Calculated properties

At the r2SCAN level, orthorhombic ordered In0.5Ga0.5As0.375P0.625 (Amm2) shows a mean interatomic distance between phosphorus and its 4 nearest neighbouring atoms of 2.485 Å. According to r2SCAN, orthorhombic Ga4Al2P3N3 (C222) has a mean interatomic distance between phosphorus and its 4 nearest neighbouring atoms of 2.319 Å. According to PBE, orthorhombic GaAl5AsP5 (Pmm2) has a mean interatomic distance between phosphorus and its 4 nearest neighbouring atoms of 2.389 Å. According to PBE+D3(BJ), monoclinic Sb2AsPO8 (Pm) has a mean interatomic distance between phosphorus and its 4 nearest neighbouring atoms of 1.555 Å. According to r2SCAN, monoclinic In2AlN2P (Cm) has a mean interatomic distance between phosphorus and its 4 nearest neighbouring atoms of 2.373 Å. At the PBEsol level, monoclinic ordered BeSiAs1.5P0.5 (Pm) shows a mean interatomic distance between phosphorus and its 4 nearest neighbouring atoms of 2.313 Å and a mean interatomic distance between arsenic and its 4 nearest neighbouring atoms of 2.281 Å. At the PBE level, Ga2Al2NAsP2 (Pm) shows a mean interatomic distance between phosphorus and its 4 nearest neighbouring atoms of 2.372 Å and a mean interatomic distance between arsenic and its 4 nearest neighbouring atoms of 2.408 Å. According to PBE+D3(BJ), monoclinic CdPTe3 (C2/m) has a mean interatomic distance between phosphorus and its 4 nearest neighbouring atoms of 2.411 Å. According to r2SCAN, Ga2AlP3 (Cc) has a mean interatomic distance between phosphorus and its 4 nearest neighbouring atoms of 2.364 Å. At the PBEsol level, Ga3P2N (Cmc21) shows a mean interatomic distance between phosphorus and its 4 nearest neighbouring atoms of 2.349 Å. At the PBEsol level, orthorhombic Al2B2SbP3 (Fmm2) shows a mean interatomic distance between phosphorus and its 4 nearest neighbouring atoms of 2.194 Å. According to PBEsol, monoclinic In2Ga3AlAs5P (Cm) has a mean interatomic distance between phosphorus and its 4 nearest neighbouring atoms of 2.411 Å and a mean interatomic distance between arsenic and its 4 nearest neighbouring atoms of 2.518 Å.